SnHfS2Te2 in P3m1, bismuth dopant on a tin site, under -0.5% of biaxial strain in the (0001) plane, 1 in 4
functional: DFT (LDA)
density of states within about 0.4 eV of the Fermi energy: 0.322 states/eV per atom

ordered NaMgSb0.5As0.5 in Pmma, (110) surface, 9.0 Å film
functional: hybrid DFT (HSE06)
calculated smallest direct gap: 1.531 eV